orthorhombic TaV$_{5}$W$_{6}$ (#71) was studied in r²SCAN, where its reflectance (450 nm) equals 55 %, its reflectance (550 nm) equals 56 %, its reflectance (633 nm) equals 57 % and its reflectance (650 nm) equals 57 %.

Within r²SCAN, tetragonal Ca$_{2}$Rh$_{3}$CuAs$_{4}$ (#115) is found to have a unscreened plasma energy of free electrons of 4.32 eV, a least unscreened plasma energy over polarisations of 2.94 eV, a lowest plasmon of 17.32 eV, a plasmonic quality −ε1/ε2 at 633 nm of 0.62, a sunlight absorbed by an opaque piece of 41 % and a daylight through a 10 nm film of 46 %.

Within r2SCAN+U, Cs2KCrF6 (Fm-3m) is found to have a nearest neighbours (Cr–F) of 1.92 Å, a nearest neighbours (K–F) of 2.57 Å and a nearest neighbours (Cs–F) of 3.20 Å.

Y6SiS5 (C2/m) was studied in r²SCAN, where its permittivity at 633 nm (ε1) equals -0.15 and its permittivity at 633 nm (ε2) equals 1.8.

Within r²SCAN, orthorhombic CaNi$_{2}$Al$_{4}$ (#62) is found to have a formation energy of -0.42 eV per atom.

Within r2SCAN+SOC, orthorhombic FrTl$_{4}$Br$_{5}$ (#71) is found to have a valence spin splitting of 0.00 meV, a valence spin splitting coefficient α of 0.00 eV Å, a conduction spin splitting of 0.00 meV and a conduction spin splitting coefficient α of 0.00 eV Å.

Within r²SCAN, monoclinic La$_{2}$CoAgGa (#11) is found to have an elastic constant (C11) of 43.2 GPa, an elastic constant (C12) of 40.2 GPa, an elastic constant (C13) of 26.8 GPa, an elastic constant (C22) of 94.3 GPa, an elastic constant (C23) of 43.8 GPa and an elastic constant (C33) of 59.9 GPa.

Within r²SCAN, UIr2 (Fd-3m) is found to have a unscreened plasma energy of free electrons of 3.46 eV, a plasmonic quality −ε1/ε2 at 633 nm of 0.02, a sunlight absorbed by an opaque piece of 36 %, a daylight through a 10 nm film of 12 % and a mean interband ε2 from 800 to 2500 nm of 55.